First-principles data

CaMo5O8 (space group P21/c) by r2SCAN+U → average partial charge on calcium by Bader partitioning 1.68 e, average partial charge on molybdenum by Bader partitioning 1.65 e, average partial charge on oxygen by Bader partitioning -1.24 e
RbAgPo (space group P63/mmc) by r2SCAN+rVV10 → energy separation ΔE to the next valence band 0.00 eV
2H-VS2 (space group P63/mmc) by r2SCAN+rVV10 → electric field gradient (EFG) V$_{zz}$ at vanadium nuclei -5.94 ×10²¹ V/m², asymmetry parameter η of the V EFG tensor 0.00, absolute value of the nuclear quadrupole coupling constant of vanadium 7.47 MHz, highest-frequency V NQR line 1.60 MHz, electric field gradient (EFG) V$_{zz}$ at sulfur nuclei -5.15 ×10²¹ V/m², asymmetry parameter η of the S EFG tensor 0.00
monoclinic C$_4$H$_8$Br$_2$CuN$_2$O$_4$ (space group No. 15) by HSE06 hybrid DFT → computed band-gap energy 2.98 eV
Zr3Bi2Te (space group Cmcm) by r2SCAN meta-GGA → Zr 4d contribution to N(E$_F$) in states per eV per Zr atom 0.25, Bi 6s contribution to N(E$_F$) in states per eV per Bi atom 0.005, Bi 6p contribution to N(E$_F$) in states per eV per Bi atom 0.057, Te 5s contribution to N(E$_F$) in states per eV per Te atom 0.002, Te 5p contribution to N(E$_F$) in states per eV per Te atom 0.027
trigonal K$_3$FeTe$_2$O$_9$ (space group No. 164) by r2SCAN+U → formation enthalpy -1.53 eV per atom
cubic La$_4$RuZn (space group No. 216) by r2SCAN meta-GGA → number of 3d electrons per zinc atom in filled states 10, normalized first moment of the occupied Zn 3d projected density of states about E$_F$ -6.86 eV
Na2MgSn2Se6 (space group C2/m) by r2SCAN+rVV10 → effective hole mass parallel to a 0.37 m0, hole eff. mass (b direction) 0.51 m0, hole effective mass perpendicular to the ab plane 6.4 m0
hexagonal BaPd$_3$Ga$_2$ (space group No. 191) by r2SCAN meta-GGA → average partial charge on barium by Bader partitioning 1.27 e, average partial charge on palladium by Bader partitioning -0.62 e, average partial charge on gallium by Bader partitioning 0.29 e
monoclinic Pd$_2$Zn$_3$Al (space group No. 15) by r2SCAN meta-GGA → Pd 4d contribution to N(E$_F$) in states per eV per Pd atom 0.14, Zn 3d contribution to N(E$_F$) in states per eV per Zn atom 0.006, Al 3p contribution to N(E$_F$) in states per eV per Al atom 0.32
tetragonal Cs$_3$NiH$_5$ (space group No. 127) by r2SCAN meta-GGA → electron DOS mass m$_{de}$ 1.5 m0, conduction band effective density of states N$_c$ at 300 K 4.7e+19 per cm³, energy of the next conduction band above the lowest one 0.00 eV, hole effective mass m$_p$* 12 m0, effective hole mass for density of states calculations 12 m0, hole effective density of states (Nv) at 300 K 1e+21 per cm³
triclinic C$_{16}$H$_{18}$S$_2$ (space group No. 2) by r2SCAN+rVV10 → bulk modulus K 12 GPa
cubic Ba$_6$Sr$_2$Pd (space group No. 225) by r2SCAN meta-GGA → density 3.47 g/cm3
cubic LiAg$_2$Al (space group No. 225) by r2SCAN meta-GGA → number of 4d electrons per silver atom in filled states 9.8, normalized first moment of the occupied Ag 4d projected density of states about E$_F$ -5.41 eV, number of 3p electrons per aluminum atom in filled states 2.9, normalized first moment of the occupied Al 3p projected density of states about E$_F$ -2.90 eV
monoclinic Ti$_2$V$_5$Mo$_2$ (space group No. 12) by r2SCAN meta-GGA → V/N 14.9 Å³/atom
cubic Ti$_7$TaN$_8$ (space group No. 225) by r2SCAN meta-GGA → plasma energy ħω_p 7.56 eV, square root of the mean-square Fermi velocity 7.14 ×10⁵ m/s, product of electrical resistivity ρ and carrier mean free path λ 6.37 ×10⁻¹⁶ Ω m²